Formula & Symmetry & System & Method & Remark & Result \\
\hline
rhombohedral Co3Fe4 & R-3m, #166 & - & r²SCAN+rVV10 & - & net spin moment 2.4 μB/atom \\
Ag2SnSb & P21/m & neutral Ag vacancy (site 2 of 2), 32-atom cell, from the pure elements & PET-MAD-S 1.6 (machine-learned potential) & - & defect formation enthalpy ΔHf 0.2 eV \\
CaLa4Te5 & I4/m & - & MS-PBEl & - & electronic density of states near the Fermi level (within about 0.4 eV) 0.580 states/eV per atom \\
PuPd2Si2 & I4/mmm & (100) surface, 4.0 Å film & TASK & not the ground state & net spin moment 1.1 μB/atom \\